Computed values

gaseous GeI4, name: germanium tetraiodide by B2GP-PLYP-D3(BJ)//ωB97X-D3(BJ) (remark: not checked against measurements) => adiabatic ionization energy (the cation is rearranged) 9.03 eV, adiabatic electron affinity 2.60 eV